- MgSnFeF6 (C2), (100) surface, 10.5 Å film: HSE12s computed energy band gap 4.43 eV